Simulation summary

Ta4Nb2Si2C7P (P3m1, #156), two widely spaced dopants
functional: DFT (PBEsol)
DOS near EF (about ±0.4 eV): 0.424 states/eV per atom

RbLiCrO4 (P63, #173), Pt dopant on a Li site, substitution level 1/6
functional: evGW@r2SCAN
theoretical largest energy gap near the Fermi level: 4.485 eV
theoretical E_gap (HOMO-LUMO): 4.485 eV

ordered LaZn2In0.5Ga1.5 (P-4m2, #115), neutral interstitial Zn, 30-atom supercell, referenced to the pure elements
functional: DFT (PBEsol)
remark: doubtful
formation energy: 2.05 eV

strontium aluminum niobate (Fm-3m, #225), Bi dopant on a Nb site, substitution level 1/4
functional: DD-RSH-CAM
theoretical largest energy gap near the Fermi level: 5.220 eV
theoretical E_gap (HOMO-LUMO): 5.220 eV